DFT results

* Ta2Pt9Ni in P4/mmm: r2SCAN net magnetization 0.1 μB per atom
* MnFe$_2$Pt$_2$Ni$_5$ in P4mm, #99, ε = -3.6% along [001], all other strain components zero: PBEsol net magnetization 1.2 μB per atom
* GdY$_3$Cu$_2$O$_8$ in Amm2, #38, -1% strain applied along the [010] axis: r2SCAN net magnetization 0.5 μB per atom
* TaNbRuCo$_3$ in R3m, #160, +1.6% biaxial strain parallel to (11-20): PBEsol (remark: doubtful) net magnetization 0.1 μB per atom
* VC in P-6m2: HISS net magnetization 0.5 μB per atom
* InMnVF$_6$ in P312, #149, -1.2% strain applied along the [11-20] axis: rMS-RPBEl net magnetization 0.8 μB per atom
* L12 Fe3Pt in Pm-3m: AM05 net magnetization 2.1 μB per atom; vs expt.: saturation moment per atom 2.2 μB (Cu3Au (L1_2) type, ordered, extrapolated to 0 K, magnetization)
* Ba2WCuO6 in I4/mmm, +2% biaxial strain in the (001) plane: HSE06 net magnetization 0.1 μB per atom